r2SCAN meta-GGA predicts that the (110) surface of Cr3MnAl2 (P4mm) (remark: on (110), nearest to Cr) has an energy barrier for dissociating gaseous H2 on the surface (r²SCAN) of 0.046 eV.